We ran HSE06 ΔSCF on r2SCAN+rVV10 geometries on a surface Hf atom (bonded to 6 O, and to O of the adsorbate; 1.9 Å below the adsorbate-free surface's top heavy atom) beside intact adsorbed RuO4 on hydroxylated m-HfO$_{2}$(-111) termination (per nm²: 2.3 terminal OH, 2.3 μ-OH, 2.3 H$_{2}$O) (adsorbate coverage of 0.76 per nm²) (remark: its lab check passed, but had no case like this; its calibration, in a metal, may not carry over; a bond of the surface opens; less sure for a transition metal in a compound) and found that its Hf 4f7/2 core ionization energy (relative to the vacuum level of the surface with no adsorbate, calibrated using one experimental peak) is 20.96 eV.